{"compound": "rhombohedral Ti2PdAl3", "space_group": "R-3m", "method": "PET-OMat-S (machine-learned potential)", "volume [Å3/atom]": 15.9}
{"compound": "V2AlC MAX phase", "system": "-1.5% biaxial strain in the (10-10) plane", "method": "optPBE-vdW", "volume [Å3/atom]": 11.8}
{"compound": "ZrTi2Ga4", "space_group": "I4/mmm", "method": "r2SCAN", "volume [Å3/atom]": 16.5}
{"compound": "orthorhombic Al3NbO7", "space_group": "Cmcm", "method": "B3LYP", "volume [Å3/atom]": 12.7}
{"compound": "AgCuAl6", "space_group": "P4/mmm", "method": "PBEsol", "volume [Å3/atom]": 15.6}
{"compound": "tetragonal Li2RaPbSe4", "space_group": "I-42m", "method": "PBEsol", "volume [Å3/atom]": 27.8}
{"compound": "BeZnGeSiAs4", "space_group": "I-4", "method": "MACE-MPA-0 (machine-learned potential)", "volume [Å3/atom]": 21.4}
{"compound": "rhombohedral Li2Cd2PSb", "space_group": "R3m", "method": "TM", "volume [Å3/atom]": 21.2}
{"compound": "tetragonal AgPF4", "space_group": "P4/mmm", "method": "PBEsol", "volume [Å3/atom]": 12.3}
{"compound": "tetragonal Y2BiO2", "space_group": "I4/mmm", "method": "r2SCAN+SOC", "volume [Å3/atom]": 20.1}
{"compound": "orthorhombic RbKAu2S2", "space_group": "Amm2", "method": "MACE-MPA-0 (machine-learned potential)", "volume [Å3/atom]": 31.4}
{"compound": "orthorhombic W3VSi4", "space_group": "Pmmm", "method": "r2SCAN+D3(BJ)", "volume [Å3/atom]": 13.7}
{"compound": "tetragonal LaFeGa5", "space_group": "P4/mmm", "method": "LDA", "remark": "not the ground state; doubtful", "volume [Å3/atom]": 17.7}
{"compound": "ScAlGa", "space_group": "I4/mmm", "method": "SG4", "volume [Å3/atom]": 18.0}
{"compound": "trigonal WNbMo4", "space_group": "P-3m1", "method": "OFR2", "volume [Å3/atom]": 15.8}
{"compound": "rhombohedral ordered PbSe0.8Te0.2", "space_group": "R-3m", "system": "+2% biaxial strain in the (0001) plane", "method": "HISS+SOC", "volume [Å3/atom]": 30.4}
{"compound": "monoclinic YPb2BiO6", "space_group": "C2/m", "method": "SevenNet-0 (machine-learned potential)", "volume [Å3/atom]": 15.8}
{"compound": "orthorhombic Sc4As3Se", "space_group": "Cmmm", "method": "r2SCAN+SOC", "volume [Å3/atom]": 20.5}
{"compound": "cubic Cu3BiS4", "space_group": "P-43m", "method": "HSE06", "volume [Å3/atom]": 20.4}
{"compound": "tetragonal ScZrTi2Sb2", "space_group": "I4mm", "method": "MACE-MPA-0 (machine-learned potential)", "volume [Å3/atom]": 20.7}
{"compound": "Hf2GaP", "space_group": "P63/mmc", "method": "HSE06", "volume [Å3/atom]": 19.0}
{"compound": "AlB7N8", "space_group": "P3m1", "method": "r2SCAN", "volume [Å3/atom]": 6.4}
{"compound": "Pd5In", "space_group": "P-6m2", "method": "optB86b-vdW", "volume [Å3/atom]": 15.9}
{"compound": "monoclinic IrN2", "space_group": "P2_1/c", "system": "+2.4% biaxial strain in the (010) plane", "method": "HSE06", "volume [Å3/atom]": 9.4}
{"compound": "tetragonal Co2NiAl", "space_group": "P4/mmm", "method": "PET-OMat-S (machine-learned potential)", "volume [Å3/atom]": 11.4}
{"compound": "tetragonal LaY3Ag2", "space_group": "P4/mmm", "method": "LDA", "volume [Å3/atom]": 25.2}
{"compound": "tetragonal HfRu2Ga", "space_group": "P4/mmm", "method": "HSE06", "volume [Å3/atom]": 15.0}
{"compound": "RuNiGe2", "space_group": "Fm-3m", "method": "PET-OMat-S (machine-learned potential)", "volume [Å3/atom]": 13.8}
{"compound": "monoclinic Ti2NbGeSi5", "space_group": "C2", "method": "HSE06", "volume [Å3/atom]": 14.3}
{"compound": "tetragonal Nb5Mo3", "space_group": "P4/mmm", "method": "MACE-MPA-0 (machine-learned potential)", "volume [Å3/atom]": 17.2}
{"compound": "tetragonal ordered In0.25Al0.75Sb", "space_group": "I-42m", "method": "mBEEF", "volume [Å3/atom]": 30.6}
{"compound": "tetragonal LaRuNiP2", "space_group": "I-4m2", "method": "PBEsol", "volume [Å3/atom]": 16.5}